Simulation summary

[r2SCAN meta-GGA] rhombohedral Mn2CrGeS6 (R3, rhombohedral), temperature: 300 K: median free path (heat carriers) = 31 nm, median speed (heat carriers) = 2.9 km/s, median lifetime (heat carriers) = 8.7 ps
[r2SCAN meta-GGA] thallium indium disulfide-III, temperature: 300 K: median free path (heat carriers) = 4.7 nm, median speed (heat carriers) = 1.8 km/s, median lifetime (heat carriers) = 3.2 ps
[r2SCAN+rVV10] orthorhombic ytterbium(II) bromide (YbBr2) (Pbca, orthorhombic), temperature: 300 K: median free path (heat carriers) = 14 nm, median speed (heat carriers) = 1.4 km/s, median lifetime (heat carriers) = 9.7 ps
[r2SCAN+U] trigonal MnPtTeO6 (P-31c, trigonal), temperature: 300 K: median free path (heat carriers) = 53 nm, median speed (heat carriers) = 2.8 km/s, median lifetime (heat carriers) = 18 ps
[r2SCAN meta-GGA] trigonal LaAl(PO4)2 (P-3, trigonal), temperature: 600 K: median free path (heat carriers) = 0.95 nm, median speed (heat carriers) = 2.7 km/s, median lifetime (heat carriers) = 0.36 ps
[r2SCAN meta-GGA] orthorhombic NaEuAsS4 (Ama2, orthorhombic), temperature: 300 K: median free path (heat carriers) = 13 nm, median speed (heat carriers) = 2.0 km/s, median lifetime (heat carriers) = 6.6 ps
[r2SCAN+U] triclinic Mg7NiSi4O16 (P-1, triclinic), temperature: 600 K: median free path (heat carriers) = 12 nm, median speed (heat carriers) = 4.5 km/s, median lifetime (heat carriers) = 2.7 ps
[r2SCAN meta-GGA] orthorhombic Ca3TaN3 (Cmcm, orthorhombic), temperature: 300 K: median free path (heat carriers) = 33 nm, median speed (heat carriers) = 3.1 km/s, median lifetime (heat carriers) = 9.9 ps
[r2SCAN+U] SrNiP2O7 (P21/c), at 600 K: median free path (heat carriers) = 13 nm, median speed (heat carriers) = 2.9 km/s, median lifetime (heat carriers) = 3.3 ps
[r2SCAN meta-GGA] AuGaO2 (P63/mmc), at 600 K: median free path (heat carriers) = 26 nm, median speed (heat carriers) = 2.8 km/s, median lifetime (heat carriers) = 10 ps
[r2SCAN+rVV10] monoclinic Ba2SrCaS4 (P2/m, monoclinic), temperature: 600 K: median free path (heat carriers) = 34 nm, median speed (heat carriers) = 2.4 km/s, median lifetime (heat carriers) = 12 ps
[r2SCAN+rVV10] tetragonal calcium hydride iodide (CaHI) (P4/nmm, tetragonal), temperature: 300 K: median free path (heat carriers) = 37 nm, median speed (heat carriers) = 2.1 km/s, median lifetime (heat carriers) = 16 ps